* gaseous BF3(SMe2), name: (dimethyl sulfide)trifluoroboron: ωB97M-V//ωB97X-D3(BJ) S 3p share of the extra electron's orbital in the fragmented anion 89 %, H 1s share of the extra electron's orbital in the fragmented anion 5 %, root-mean-square radius of the extra electron's orbital in the fragmented anion 1.5 Å